First-principles data

With DFT (r2SCAN), we obtain for the (010) facet of Sc6Se5S (space group C2/m, monoclinic) (2 Se termination above 2 Sc) a γ_surf of 0.84 J/m^2.
With DFT (r2SCAN), we obtain for the (010) facet of UBaSi2O8 (space group Cmcm, orthorhombic) (O termination above Ba) an O surface-atom displacement along the outward normal, referenced to the slab center of 0.03 angstrom.
Calculations on a chemically disordered alloy of BP0.125N0.875 (space group P63/mmc, hexagonal) with hybrid DFT (HSE06) (remark: The cell didn't keep the structure that is given, since its atoms moved up to 1.7 Å from their sites, so its values are those of a distorted form) yield a calculated electronic band gap of 4.47 eV.
With DFT (r2SCAN), we obtain for the (100) surface of Zn2GeAs4 (space group Pnma) (ending in As over Zn2GeAs) a γ_surf of 0.56 J/m^2.
With r2SCAN with HSE06 band edges, we obtain for I incorporated on the Se sublattice in ternary skutterudite Rh2Ge3Se3 (site 18f at 0.02 0.19 0.33, in the growth that favours it most) a ΔH_f (E_F = E_VBM + E_g/2) of 2.15 eV.
Calculations on the (101) facet of anti-Ruddlesden-Popper Ca4Sb2O (CaO termination above Ca and, on the other side, Ca termination above Sb) with r2SCAN+rVV10 yield an averaged surface energy E_surf of 0.94 J/m^2 and a mean tensile surface stress averaged over in-plane directions of 0.0 N/m.
Calculations on interstitial Cu in Sc2(CN2)3 (space group R-3c) with hybrid DFT (HSE06) yield a transition level ε(2+/+) measured from the VBM of 1.02 eV, a transition level ε(2+/+) measured down from the CBM of 3.65 eV, a transition level ε(+/−) measured from the VBM of 4.09 eV, a transition level ε(+/−) measured down from the CBM of 0.58 eV, a transition level ε(−/2−) measured from the VBM of 4.52 eV and a transition level ε(−/2−) measured down from the CBM of 0.15 eV.
Calculations on interstitial vanadium diffusion in ZnTe (q = +2, unpaired electrons: 3) with RPA+ on HSE06's orbitals (remark: The search reached its limit of time before it had tried every likely hop, so a lower path is likelier than usual; this method missed its lab check) yield a migration energy for three-dimensional diffusion of 1.44 eV.
Calculations on the (100) facet of Mn13Si3 (space group P4mm, tetragonal) (a half-occupied layer of Mn2Si2 termination above 4 Mn) with DFT (r2SCAN) yield a vacuum work function of 4.16 eV.
Calculations on the (001) facet of In4Sr (space group C2/m, monoclinic) (Sr termination above In) with DFT (r2SCAN) yield a vacuum work function of 2.85 eV.
Calculations on a vacancy on the N sublattice in YSi3N5 (space group P212121, orthorhombic) (site 4a at 0.18 0.7 0.7) with r2SCAN with HSE06 band edges (remark: further charges may be stable) yield a ZPL (e⁻ capture at q = +3) of 3.47 eV, a lattice relaxation energy for electron capture by the +3 charge state of 1.95 eV, an avg. phonon energy (e⁻ capture at q = +3) of 52 meV, a lower bound on the Huang–Rhys factor S for electron capture in charge state +3 of 37.3, a classical energy barrier to non-radiative electron capture by the defect in charge state +3 of 0.30 eV and a peak emission energy E_em for electron capture at charge +3 (if radiative) of 1.52 eV.
Calculations on Li incorporated on the Ga sublattice in GaInZnO4 (space group R3m, rhombohedral) with hybrid DFT (HSE06) yield a transition level ε(2+/+) measured from the VBM of 0.04 eV, a transition level ε(2+/+) measured down from the CBM of 3.00 eV, a transition level ε(+/0) measured from the VBM of 0.59 eV, a transition level ε(+/0) measured down from the CBM of 2.45 eV, a transition level ε(0/−) measured from the VBM of 0.85 eV and a transition level ε(0/−) measured down from the CBM of 2.19 eV.